| crystal | space group | system | method | remark | barrier to splitting adsorbed NH3 in r2SCAN [eV] | transition-state energy for splitting NH3 in r2SCAN [eV] |
|---|---|---|---|---|---|---|
| LaSnO | P4/nmm | (102)-oriented surface | r²SCAN | on (102), N next to La, H to La and O | 0.82 | -0.039 |